First-principles data

crystal	system	theory	remark	result
a free-standing (011) film of 8 cation layers cut from polar orthorhombic (Pca21) HfO2	polar axis c, with 3 NH3 taken up on each face per 37 Å² cell	PBEsol on r2SCAN+rVV10 geometries	not checked against measurements; includes the effect of the field from its faces' net charge; the bare film is only metastable; it may have no barrier to the lower form; only metastable	energy of adsorption on the initially bare film, per NH₃ (negative when energetically favoured) -1.027 eV
polar o-phase (Pca21) Hf₀.₅Zr₀.₅O₂ (001) film with 6 layers of metal ions and vacuum on both sides	polar c axis, alternating Hf/Zr planes, 1 × (F⁻ added to the positive face, O → F on the negative face) per 26 Å² surface cell	HSE06 on r2SCAN+rVV10 geometries	not checked against measurements; rough, as the bare film leaves this phase	total-energy change from the pristine slab per charge pair introduced at the surfaces, with HF as reactant and H₂O as product (negative = exothermic) -1.028 eV